Computed values

r²SCAN molecular dynamics gives the recoil ejection of SiBr from the surface of bare p(2×2) buckled-dimer (100) surface of silicon modified by adding 0.8 HBr per square nanometer (17.86 eV center-of-mass recoil of SiBr along the outward normal, with its Si atom 2.09 Å below the highest atom and 3 Si-Si bonds to the substrate, cell area 1.18 nm², T = 0 K, one trajectory) an atomic-sphere magnetic moment of the SiBr group at t = 9.28 fs of 0.00 μB, an atomic-sphere magnetic moment of the SiBr group at t = 18.97 fs of 0.00 μB, an atomic-sphere magnetic moment of the SiBr group at t = 28.92 fs of 0.00 μB, an atomic-sphere magnetic moment of the SiBr group at t = 39.22 fs of 0.00 μB, an atomic-sphere magnetic moment of the SiBr group at t = 51.72 fs of 0.00 μB and an atomic-sphere magnetic moment of the SiBr group at t = 62.96 fs of 0.00 μB.